Simulation summary

When monoclinic Ba-Sr-Ca compound Ba2SrCa15 [C2/m, monoclinic] is calculated with r2SCAN meta-GGA, the mean density of states in a window of roughly ±0.4 eV centred on EF is 1.140 states/eV per atom and the alloy formation enthalpy from the C2/m parent compounds SrCa5 and BaCa5 is 0.311 meV/atom.
We ran r2SCAN meta-GGA on Ga substituting for Si (next to 1 Co, 6 Ni and 6 Si) in CoNi3Si4 [R3] (1 in 16) and found that its mean density of states in a window of roughly ±0.4 eV centred on EF is 0.283 states/eV per atom.
We ran DFT (PBE) on Ta substituting for Nb (site 1 of 2) in NbTiSiGe [Pmmm] (25% Ta) and found that its mean density of states in a window of roughly ±0.4 eV centred on EF is 0.510 states/eV per atom.
We ran DFT-LDA on a neutral Cu-on-Al antisite (next to 3 Cu and 3 Pt) in trigonal Pt-Cu-Al compound PtCuAl3 [P3m1, trigonal] (30-atom host supercell) and found that its mean density of states in a window of roughly ±0.4 eV centred on EF is 0.212 states/eV per atom.
We ran TPSS on hexagonal La-Ir-Cd compound LaIrCd [P-62m, hexagonal] and found that its mean density of states in a window of roughly ±0.4 eV centred on EF is 0.528 states/eV per atom.
We ran DFT-LDA on orthorhombic tantalum chromium niobium carbide TaCr4NbC6 [Pmmm, orthorhombic] and found that its mean density of states in a window of roughly ±0.4 eV centred on EF is 0.749 states/eV per atom, its degree of spin polarisation around EF is 32.91 % and its max. atomic spin moment ms is 1.135 μ_B.
We ran r2SCAN+D3(BJ)-ATM on DyLaRu6BC3 [P-6m2] (remark: doubtful: the cell isn't fully relaxed) and found that its mean density of states in a window of roughly ±0.4 eV centred on EF is 1.062 states/eV per atom, its degree of spin polarisation around EF is -58.47 % and its max. atomic spin moment ms is 4.905 μ_B.
We ran PBE+D3(BJ) on TaMoSSe3 [P3m1] (remark: doubtful) and found that its mean density of states in a window of roughly ±0.4 eV centred on EF is 0.380 states/eV per atom.
When Zn substituting for Fe (4-fold site) in magnetite (Fe3O4) [Fd-3m] (1 in 12) is calculated with DFT (PBEsol), the mean density of states in a window of roughly ±0.4 eV centred on EF is 0.532 states/eV per atom, the degree of spin polarisation around EF is -47.56 %, the total magnetization of the cell is 21.87 μ_B and the max. atomic spin moment ms is 3.650 μ_B.
When Sc substituting for Nb in cubic Nb-Mo-Co compound NbMoCo4 [F-43m, cubic] (site fraction 1/4) is calculated with vdW-DF-cx, the mean density of states in a window of roughly ±0.4 eV centred on EF is 1.624 states/eV per atom, the degree of spin polarisation around EF is -0.40 %, the total magnetization of the cell is 0.337 μ_B and the max. atomic spin moment ms is 0.023 μ_B.
We ran DFT (PBEsol) on Bi substituting for S in shandite Rh3Sn2S2 [R-3m] (1 in 8) (remark: doubtful) and found that its mean density of states in a window of roughly ±0.4 eV centred on EF is 0.445 states/eV per atom.
We ran r2SCAN meta-GGA on a neutral Cd-on-Pb antisite in Na2CdPb [F-43m] (32-atom cell) and found that its mean density of states in a window of roughly ±0.4 eV centred on EF is 0.175 states/eV per atom.
We ran DFT (PBE) on Sc substituting for Hf in orthorhombic Ge2 Hf1 Si2 Ti1 [F222, orthorhombic] (dopant: Sc, 25%) and found that its mean density of states in a window of roughly ±0.4 eV centred on EF is 0.390 states/eV per atom.
When a neutral S monovacancy (next to 3 Ti) in hexagonal niobium titanium sulfide NbTiS4 [P-6m2, hexagonal] (24-atom host supercell) is calculated with GFN1-xTB (tight binding) (remark: doubtful: it relaxed to a cell whose proportions differ from the given one's by over 8%), the mean density of states in a window of roughly ±0.4 eV centred on EF is 1.021 states/eV per atom.
When monoclinic C5 N1 Ti6 [C2/m, monoclinic] is calculated with DFT-LDA, the mean density of states in a window of roughly ±0.4 eV centred on EF is 0.199 states/eV per atom, the isotropic shear modulus μ (Hill approximation) is 214.6 GPa and the Hill Young's modulus EH is 516.5 GPa.
When Cd substituting for Na in tetragonal NaFeAs (sodium iron arsenide) [P4/nmm, tetragonal] (site fraction 1/8) is calculated with WC, the mean density of states in a window of roughly ±0.4 eV centred on EF is 0.687 states/eV per atom, the total magnetization of the cell is 0.000 μ_B and the max. atomic spin moment ms is 2.123 μ_B.
When Se substituting for P in monoclinic P2 Te6 Ti1 V1 [C2, monoclinic] (dopant: Se, 25%) is calculated with r2SCAN+rVV10, the mean density of states in a window of roughly ±0.4 eV centred on EF is 0.444 states/eV per atom, the degree of spin polarisation around EF is 20.38 %, the total magnetization of the cell is 3.474 μ_B and the max. atomic spin moment ms is 2.157 μ_B.
We ran r2SCAN meta-GGA on Al substituting for Mg in rhombohedral magnesium nickel arsenide Mg3Ni3As4 [R3m, rhombohedral] (site fraction 1/9) and found that its mean density of states in a window of roughly ±0.4 eV centred on EF is 0.421 states/eV per atom.
When NbW3Te8 [Pm] is calculated with rev-vdW-DF2, the mean density of states in a window of roughly ±0.4 eV centred on EF is 0.347 states/eV per atom.
When Ru substituting for Fe in cubic Ti-Fe compound TiFe [Pm-3m, cubic] (site fraction 1/16) is calculated with DFT (PBEsol), the mean density of states in a window of roughly ±0.4 eV centred on EF is 0.402 states/eV per atom.
When In substituting for Pd in orthorhombic Ge1 Pd2 Pt2 Sn1 [Pmmm, orthorhombic] (dopant: In, 12.5%) is calculated with r2SCAN meta-GGA, the mean density of states in a window of roughly ±0.4 eV centred on EF is 0.304 states/eV per atom.
We ran rev-vdW-DF2 on Pb substituting for Ti (site 1 of 2) in ZrTi3N4 [C2/m] (16.7% Pb) and found that its mean density of states in a window of roughly ±0.4 eV centred on EF is 0.343 states/eV per atom.
When tetragonal cadmium iron oxide CdFeO2 [I4_122, tetragonal] is calculated with r2SCAN meta-GGA, the mean density of states in a window of roughly ±0.4 eV centred on EF is 0.085 states/eV per atom, the degree of spin polarisation around EF is 51.75 % and the max. atomic spin moment ms is 3.394 μ_B.
We ran MS2 on monoclinic C1 Ge3 Si4 Sn2 [Cm, monoclinic] and found that its mean density of states in a window of roughly ±0.4 eV centred on EF is 0.087 states/eV per atom.